Calculated properties

Task: estimate the r2SCAN+rVV10 result for one NO molecule on free-standing monolayer h-BN with a four-atom hole (one N and its three neighbours) whose 6 rim atoms are replaced by O (remark: r2SCAN+rVV10 missed its lab check on the few such cases measured; a lower site may be missing).
Answer: barrier to pass through the sheet from its deepest physisorption well 0.62 eV